Simulation summary

Formula & Space group & Case & Method & Result \\
\hline
FeLaO2S & P4/mmm, tetragonal & - & GGA-PBE & density 5.955 g cm⁻³; avg. NN distance rNN 2.220 Å; unit cell dimension a 4.016 Å; unit cell dimension c 4.474 Å; average Fe-site bond length (4 nearest neighbors) 2.008 Å \\
HfTa5C6 & P-3m1 & - & GGA-PBE & density 14.02 g cm⁻³; avg. NN distance rNN 2.243 Å; unit cell dimension a 3.183 Å; unit cell dimension c 15.59 Å; average Hf-site bond length (6 nearest neighbors) 2.298 Å \\
CdO8Sc4Zn & F-43m, cubic & - & GGA-PBEsol & density 4.652 g cm⁻³; avg. NN distance rNN 2.077 Å; unit cell dimension a 8.851 Å; average Sc-site bond length (6 nearest neighbors) 2.110 Å \\
Co3Pd & Imm2 & spins alternating (100) planes & GGA-PBE & density 9.566 g cm⁻³; avg. NN distance rNN 2.507 Å \\